DFT results

r2SCAN+rVV10 predicts that an unsupported 6-cation-layer ZrO2 (101) slab cleaved from the tetragonal P42/nmc phase (indexed on a 3.6 × 3.6 × 5.2 Å cell, bare, doped with 2 Nd for Zr and 1 O vacancy per 45 Å² cell, dopants in the middle layers) (remark: not checked against measurements; the doped film is only metastable; the k-mesh can miss a band edge; 4f levels left out) has an ionisation energy (face with the higher vacuum level) of 7.15 eV, an ionisation energy (face with the lower vacuum level) of 6.62 eV, an electron affinity (face with the higher vacuum level) of 3.34 eV, an electron affinity (face with the lower vacuum level) of 2.81 eV and a calculated band gap (counting any surface states) of 3.82 eV.
harmonic transition-state theory on r2SCAN+rVV10//rev-vdW-DF2 predicts that the reaction Ti(CH3NCH2)(N(CH3)2)2(Cp)* → Ti(N(CH3)2)2(Cp)* + CH3NCH2* on Si/Ti-terminated C54-TiSi2(131) (axes a < b < c) (remark: the same calculation in rev-vdW-DF2 missed its lab check on barriers; the barrier may be too low, as DFT didn't follow the whole path; an earlier saddle may be higher) has a log10 of the backward rate constant in s⁻¹ (300 °C, per site at unit coverages) of -6.2.
r2SCAN with half a core hole predicts that an O atom (of a hydroxyl; neighbours Ga at 1.89 Å (which has 4 O), Ga at 1.89 Å (4 O); H at 1.048 Å; 1.05 Å from the defect) at interstitial H (charge +1; as a hydroxyl; nearest metals Ga at 2.2 Å, Ga at 2.3 Å, Ga at 2.6 Å, Ga at 2.8 Å and Ga at 3.4 Å) in non-crystalline Ga-Zn oxide of metal composition Ga:Zn = 2:1 (1 eV broadening, energy scale calibrated to ZnO's measured peak) (remark: not checked against measurements; a learned potential made the glass) has a peak cross-section of the O K-edge absorption (1st of 2 peaks) of 1.03 Mb and a peak cross-section of the O K-edge absorption (2nd of 2 peaks) of 1.33 Mb.
r2SCAN with HSE06 band edges predicts that the point defect Co_Zn in zinc-blende ZnS (remark: such peaks were too low in GaN; this method missed its lab check on levels) has an emission peak if radiative (hole capture at charge -1) of 2.46 eV.
r²SCAN gives an O atom (bonded to 2 In and 1 Ga; 2.50 Å from the defect) at an O vacancy with one H 4.1 Å away (charge -1; as H on metal; the missing O was bonded to 3 In and 1 Ga; the metals nearest to the vacant site are In at 1.6 Å, In at 1.7 Å, In at 2.5 Å, In at 3.3 Å and In at 3.4 Å) in amorphous In-Ga-Zn-O (In:Ga:Zn = 4:1:1) (remark: such values missed their lab check; a learned potential made the glass; it may ionize in a larger cell; metals trap two of the electrons, and in HSE06 such forms are almost never as stable as charge +1) a quadrupole coupling C_Q of ¹⁷O of 6.00 MHz and a field-gradient asymmetry η of 0.48.
PBEsol at r2SCAN's lattice predicts that P on Si's site next to interstitial H in ZrSiO4 [I41/amd] (charge 0, Cs symmetry, local vibrational mode: the 3rd highest of 5, a bend or wag of H across its bond to P) (remark: may lie within the host's longitudinal optical band) has a harmonic wavenumber of 1050 cm-1.
LDA gives a bilayer of GaSe-type Ga2SSe (S-Ga-Ga-Se from the bottom) on GaSe-type Ga2SSe (Se-Ga-Ga-S from the bottom) sliding from AbbA BaaB to AbbA CbbC stacking (sites lettered from the bottom, anions in capitals) (remark: not checked against measurements) a lattice constant (fixed at the lone layer's) of 3.620 Å, a sliding barrier (out of AbbA CbbC stacking) of 16.00 meV per unit cell, a sliding barrier per area (out of AbbA CbbC stacking) of 1.409 meV/Å², a sliding barrier (out of AbbA BaaB stacking) of 14.51 meV per unit cell and a peak interlayer shear stress (out of AbbA CbbC stacking) of 364 MPa.
optB88-vdW//rev-vdW-DF2 predicts that the reaction Ta(CH3)3(NH2)Cl2* + H* → Ta(CH3)2(NH2)Cl2* + CH4* on N-terminated ε-TaN(10-11) (remark: the same calculation in rev-vdW-DF2 missed its lab check; a bond is so stretched that an adsorbate may be little more than its pieces; a pose with a barely broken bond is lower; the barrier may be far too high, as the path may not begin at the reactant's lowest pose; the path may not begin at the reactant's pose; no saddle, as the path falls straight to the products) has an energy of the proposed path's top above the separately adsorbed reactants of 1.41 eV.
PBEsol gives the band of the bend of OH bonded to three Al (the higher in wavenumber of 2 such; one mode per cell) at the reacting site before the step O-H* + HfCl4 → O-HfCl3* + HCl on amorphous Al2O3 with 7.2 OH/nm² (1.1 nm² cell) (remark: not checked against measurements; one small patch, and a learned potential made the glass; other bonds also changed, which the equation doesn't show; rough, from few k-points) an infrared intensity (per cell, summed over both in-plane directions) of 530 km/mol.
transition-state theory with Eckart tunneling on r2SCAN-D4//ωB97X-D3(BJ) gives the gas-phase ligand exchange via proton transfer Ta(CH3)3Cl2 + CH3C(O)OH → Ta(CH3C(O)O)(CH3)3Cl + HCl (remark: the same calculation in ωB97M-V missed its lab check on rates) a log10 of the rate constant in cm³ molecule⁻¹ s⁻¹ (100 °C, high-pressure limit) of -14.1, a log10 of the rate constant in cm³ molecule⁻¹ s⁻¹ (200 °C, high-pressure limit) of -14.3, a log10 of the rate constant in cm³ molecule⁻¹ s⁻¹ (300 °C, high-pressure limit) of -14.5 and a log10 of the rate constant in cm³ molecule⁻¹ s⁻¹ (400 °C, high-pressure limit) of -14.5.
DD-PBE0 on HSE06 geometries predicts that the point defect Os_Ti in rutile (TiO2) (charge +1, spin 3/2, about D2h symmetry, nucleus: Ti with 6 O at 1.89 to 2.01 Å, 3.02 Å from the atom with the most spin, mean of 2 alike) (remark: not checked against measurements) has a quadrupole coupling eQVzz/h of ⁴⁷Ti of -15.6 MHz.
transition-state theory on PBE0-D3(BJ) on r2SCAN+rVV10 geometries predicts that one N2 molecule in glassy Sc2O3 (remark: not checked against measurements; a learned potential made the glass; for the intact gas, which may also react with the glass; uncertain by an order of magnitude or more; a real film may be far more permeable; in some cells a lower path may be missing, or the gas is partly an ion, which semilocal DFT favours, or one of the path's saddles is unconfirmed, so the barrier may be too low) has a log10 of the permeability in mol/(m s Pa) (dilute gas, 25 °C, median over 5 cells) of -90.9, a log10 of the permeability in mol/(m s Pa) (dilute gas, 200 °C, median over 5 cells) of -63.0 and a log10 of the permeability in mol/(m s Pa) (dilute gas, 400 °C, median over 5 cells) of -48.9.
PBEsol ΔSCF on r2SCAN+rVV10 geometries gives a C atom (in C8H12Pt; bonded to 2 H and C, and to Si of the surface) of reacted Pt(MeCp)Me3 (split into C9H15Pt (on N and Si) and H (on N)) on pristine (0001) facet of β-phase Si3N4 (coverage 0.67 per nm²) (remark: not checked against measurements; the surface is metastable, as it has a lower form; other products may be lower) a core-level C 1s binding-energy shift (relative to C bonded to 3 H and C in gaseous Pt(MeCp)Me3) of -0.43 eV.
HSE06 on r2SCAN geometries predicts that a Zn atom (bonded to 4 O; 2.52 Å from the defect) at an O vacancy holding one H (charge +1; as H on metal; the missing O was bonded to 2 In and 2 Zn; nearest metals Zn at 2.0 Å, In at 2.1 Å, In at 2.4 Å, Zn at 2.5 Å and Zn at 3.5 Å) in amorphous In-Ga-Zn-O (In:Ga:Zn = 2:1:3) (remark: such values missed their lab check; a learned potential made the glass) has a quadrupole coupling C_Q of ⁶⁷Zn of 28.0 MHz.
rev-vdW-DF2 predicts that the band of the bend of OH bonded to Zr (mixed with the torsion of OH bonded to Si; one mode per cell) at the reacting site after the step Zr-O-H* + HfCl4 → Zr-O-HfCl3* + HCl (earlier: ZrCl4 binds at O-H and loses Cl as HCl, then H2O replaces the grafted group's Cl with OH, releasing HCl (three times)) on low-cristobalite SiO2(101) (single-silanol coverage: 4.9 nm⁻²) (1.6 nm² cell) (remark: such values missed their lab check in r2SCAN+rVV10; the product may have lower forms) has a harmonic wavenumber of 466 cm-1.
LDA predicts that a bilayer of PtSSe (S-Pt-Se from the bottom) on PtSSe (Se-Pt-S from the bottom) in AcB CbA stacking (sites lettered from the bottom, anions in capitals) (remark: not checked against measurements) has a valence band maximum relative to the vacuum above of -5.212 eV and a conduction band minimum relative to the vacuum above of -4.507 eV.
r²SCAN predicts that the point defect F_As in ZB GaAs (charge +2, C2v symmetry, atom: the defect's F, with 2 Ga as neighbours) has an on-site force constant (stiffest axis, with all other atoms held) of 3.44 eV/Å², an on-site force constant (middle axis, with all other atoms held) of 2.94 eV/Å² and an on-site force constant (softest axis, with all other atoms held) of 1.72 eV/Å².
r²SCAN predicts that Pd2Si [P-62m, no. 189] (Fe2P-type structure, in tension along [10-10], other stresses relaxed) (remark: past the first instability in r2SCAN) has a lowest phonon frequency (over a small supercell's wavevectors without the translations, negative if imaginary, at 5% tensile strain) of -0.57 THz, a lowest phonon frequency (over a small supercell's wavevectors without the translations, negative if imaginary, at 7.5% tensile strain) of -0.99 THz, a lowest phonon frequency (over a small supercell's wavevectors without the translations, negative if imaginary, at 12.5% tensile strain) of -0.89 THz, a lowest phonon frequency (over a small supercell's wavevectors without the translations, negative if imaginary, at 20% tensile strain) of -0.55 THz, a lowest phonon frequency (over a small supercell's wavevectors without the translations, negative if imaginary, at 30% tensile strain) of -1.33 THz and a lowest phonon frequency (over a small supercell's wavevectors without the translations, negative if imaginary, at 47.5% tensile strain) of -1.88 THz.
one-shot HSE06 on r2SCAN+rVV10 orbitals and geometries gives a vacuum-separated ZrO2 (101) slab containing 8 cation planes and constructed from the non-centrosymmetric orthorhombic structure (space group Pca2_1) (polar axis c, at +1.5% biaxial strain, bare) (remark: not checked against measurements; it may have no barrier to the lower form; only metastable; the k-mesh can miss a band edge) an electron affinity (polarization's positive face) of 1.94 eV, an electron affinity (polarization's negative face) of 3.12 eV and a calculated band gap (counting any surface states) of 4.09 eV.
r²SCAN gives amorphous HfO2 with one added In atom (charge 0, mean over cells' lowest sites) (remark: a learned potential made the glass; charge or spin leaves the guest in some cells) a Bader charge of In of 0.71 e and a net spin moment of 1 μB.
ωB97X-D3(BJ) (ωB97X-V for some structures) predicts that the oxidative addition reaction MoBr4 + CH3CH2I → Mo(C2H5)Br4I in the gas phase (remark: spin-contaminated) has an activation entropy at 298 K and 1 bar (from separated reactants, singlet path) of -184.3 J/(mol K) and a zero-point contribution to the activation enthalpy (from separated reactants, singlet path) of -2.4 kJ/mol.
RPBE on r2SCAN geometries predicts that the recoil ejection of SiO from the surface of Si0.5Ge0.5(100)-(2×1), with one H on each dimer atom, then modified (added O: 6.5 per nm²) (kick along the outward normal to the group SiO as a whole with ligands that it shared with its neighbours, which has 1 Si-Ge, 2 Si-O and 1 O-Si bonds to the surface and whose Si lies 2.45 Å below the highest atom, 1.22 nm² cell at 0 K) (remark: not checked against measurements) has a frozen-atom removal energy (to take neutral SiO far away with every atom frozen) of 10.23 eV.
r2SCAN+rVV10 on rescaled rev-vdW-DF2 geometries predicts that interstitial nitrogen just below the scandium-terminated (010) surface of ScSi (axes c < a < b, 1.7 N atoms/nm², most stable site 2.15 to 4.3 Å deep) (remark: the same calculation in rev-vdW-DF2 missed its lab check on pure metals; run without spin, though it may be magnetic) has an absorption energy (N taken from gaseous NH3 minus 3/2 H2, negative if exothermic) of -0.14 eV.
LAK on r2SCAN geometries predicts that an O atom (bonded to 3 In; 2.86 Å from the defect) at interstitial H (charge -1; as H on metal; nearest metals Zn at 1.6 Å, In at 2.0 Å, In at 3.3 Å, In at 3.3 Å and Zn at 3.4 Å) in amorphous In-Ga-Zn oxide (In:Ga:Zn = 5:1:6) (remark: such values missed their lab check; a learned potential made the glass; usually not the lowest form at this charge) has a quadrupole coupling C_Q of ¹⁷O of 4.87 MHz.